1. OH-terminated amorphous Al2O3 (7.2 OH nm⁻²), bis(cyclopentadienyl)dihydridomolybdenum adsorbed on a full inhibitor layer of (dimethylamino)trimethylsilane (bound by SiMe3(NMe2) + H* → SiC3H9* + C2H7N; 2.7 per nm²), less one molecule per cell,, surface cell area 1.11 nm²: transition-state theory on rev-vdW-DF2//r2SCAN+rVV10 (remark: not checked against measurements; one patch of a glass that a learned potential made; the slab has a lower form; with estimated vibrations) activation energy for molecular desorption from the Arrhenius equation at 250 °C 0.66 eV, log10 of the rate constant for non-dissociative desorption in s⁻¹ at 150 °C 9.1, log10 of the rate constant for non-dissociative desorption in s⁻¹ at 250 °C 10.7, log10 of the rate constant for non-dissociative desorption in s⁻¹ at 350 °C 11.7
2. a free-standing (11-20) film of 5 cation layers cut from hexagonal (P-3m1) La2O3, indexed on a 3.9 × 3.9 × 6.1 Å cell, bare: HSE06 on r2SCAN+rVV10 geometries (remark: this method missed its lab check; the k-mesh can miss a band edge) IE from the bulk valence band edge (two-face mean) 4.96 eV